Calculated properties

low-density amorphous InGaZnO4 (5.24 g/cm³), Ga atom (bonded to 4 O at 1.81 to 1.86 Å) (the higher in coupling of 2 such), pristine, quenched model 8
functional: HSE06 on r2SCAN geometries
remark: such values missed their lab check; a learned potential made the glass
quadrupole coupling C_Q of ⁷¹Ga: 18.9 MHz

amorphous-phase Ga2O3, Ga atom (bonded to 4 O; 3.27 Å from the defect) at interstitial H (charge -1; as a hydroxyl; nearest metals Ga at 2.3 Å, Ga at 2.5 Å, Ga at 2.6 Å, Ga at 2.9 Å and Ga at 3.2 Å)
functional: DFT (r2SCAN)
remark: such values missed their lab check; a learned potential made the glass; metals trap two of the electrons, and in HSE06 such forms are almost never as stable as charge +1; includes a lasting rearrangement of the glass
quadrupole coupling C_Q of ⁷¹Ga: 21.7 MHz
field-gradient asymmetry η: 0.50

amorphous multicomponent oxide with In, Ga and Zn cations in a mole ratio of 2:1:2, Ga atom (bonded to 4 O; 2.56 Å from the defect) at an O vacancy holding two H (charge +2; as one H on metal and a hydroxyl; the missing O was bonded to 3 In and 1 Ga; nearest metals Ga at 1.8 Å, In at 2.3 Å, In at 2.5 Å, In at 2.5 Å and Ga at 3.6 Å)
functional: DFT (r2SCAN)
remark: such values missed their lab check; a learned potential made the glass
quadrupole coupling C_Q of ⁷¹Ga: -27.7 MHz
field-gradient asymmetry η: 0.71

a-In-Ga-O (cation ratio In:Ga = 1:1), Ga atom (bonded to 4 O; 3.78 Å from the defect) at an O vacancy (charge 0; the missing O was bonded to 1 In and 2 Ga; nearest metals Ga at 1.5 Å, Ga at 1.6 Å, In at 2.3 Å, In at 3.5 Å and Ga at 3.6 Å)
functional: LAK on r2SCAN geometries
remark: such values missed their lab check; a learned potential made the glass; includes a lasting rearrangement of the glass
quadrupole coupling C_Q of ⁷¹Ga: 25.1 MHz

amorphous In-Ga-Zn oxide (In:Ga:Zn = 1:3:2), Ga atom (bonded to 4 O; 2.98 Å from the defect) at an O vacancy holding two H (charge +2; as one H on metal and a hydroxyl; the missing O was bonded to 2 Ga and 1 Zn; nearest metals Ga at 1.9 Å, Ga at 2.0 Å, Zn at 2.9 Å, Ga at 3.3 Å and Ga at 3.3 Å)
functional: DFT (r2SCAN)
remark: such values missed their lab check; a learned potential made the glass
quadrupole coupling C_Q of ⁷¹Ga: -13.5 MHz
field-gradient asymmetry η: 0.08

amorphous multicomponent oxide with In, Ga and Zn cations in a mole ratio of 3:2:1, Ga atom (bonded to 4 O; 3.93 Å from the defect) (the lower in coupling of 2 such) at an O vacancy holding one H (charge +1; as H on metal; the missing O was bonded to 3 In and 1 Ga; nearest metals Ga at 2.1 Å, In at 2.2 Å, In at 2.3 Å, In at 2.6 Å and Zn at 3.6 Å)
functional: HSE06 on r2SCAN geometries
remark: such values missed their lab check; a learned potential made the glass
quadrupole coupling C_Q of ⁷¹Ga: 25.1 MHz

a-In-Ga-O (cation ratio In:Ga = 1:5), Ga atom (bonded to 4 O at 1.80 to 1.89 Å), pristine, quenched model 1
functional: HSE06 on r2SCAN geometries
remark: such values missed their lab check; a learned potential made the glass
quadrupole coupling C_Q of ⁷¹Ga: 20.8 MHz